Crystal & Space group & Case & Functional & Remark & Formation energy E_f [eV] \\
\hline
tetragonal Zr4GaAl & #124 & neutral antisite zirconium on the aluminum sublattice (Zr_Al), relative to the pure elements, supercell of 24 atoms & r²SCAN & - & 1.75 \\
monoclinic Sc5Se8 & #12 & neutral scandium self-interstitial (Sc_i), supercell size: 26 atoms, chemical potential limit: Se-rich & r²SCAN & - & -0.30 \\
Ga6As5Sb & P3m1 & neutral Ga vacancy (site 2 of 6), 36-atom cell, from the pure elements & PET-OMat-S (machine-learned potential) & - & 2.78 \\
Pd5SnTe2 & - & neutral antisite tellurium on the palladium sublattice (Te_Pd) (12-fold site) in a sheet, relative to the pure elements, supercell of 32 atoms & HSE & doubtful: it includes the strain energy of another functional's geometry & 3.15 \\